Computed values

Calculations on Cl5V in P-1 with rev-vdW-DF2 (remark: has imaginary modes) yield a d_min(Cl-Cl) of 3.127 angstrom and a nearest Cl–V separation of 2.158 angstrom. Calculations on TiCl2 in R3m with rev-vdW-DF2 yield a d_min(Cl-Cl) of 3.165 angstrom, a nearest Cl–Ti separation of 2.456 angstrom and a d_min(Ti-Ti) of 3.253 angstrom.